First-principles data

Q: What does r2SCAN with HSE06 band edges give for the Sr/ZnS (110) metal-semiconductor junction (remark: this method failed a lab check: a barrier's change between two contacts on one III–V crystal; this method failed a lab check: a barrier's change between two nitrides or other such compounds on Si or Ge)?
A: The n-type barrier height is 0.69 eV and the p-type barrier height is 2.66 eV.

Q: What does r2SCAN with HSE06 band edges give for the PdSi/GaSb (110) metal-semiconductor junction (remark: this method failed a lab check: a barrier's change between two contacts on one III–V crystal; this method failed a lab check: a barrier's change between two nitrides or other such compounds on Si or Ge)?
A: The n-type barrier height is 0.32 eV and the p-type barrier height is 0.22 eV.

Q: What does r2SCAN+rVV10 with HSE06 band edges give for ML SnS contacted by Ti (10-10) (remark: the sheet didn't stay whole; this method failed a lab check: a barrier's change between two contacts, against spectra)?
A: The n-type barrier height is 0.899 eV and the p-type barrier height is 1.239 eV.

Q: What does r2SCAN+rVV10 with HSE06 band edges give for the Ti9Se2 (010) [Pbam]/La2O3 (0001) [P-3m1] contact (remark: this method failed a lab check: a barrier's change between two metals on one substrate)?
A: The n-type barrier height is 1.15 eV and the p-type barrier height is 4.13 eV.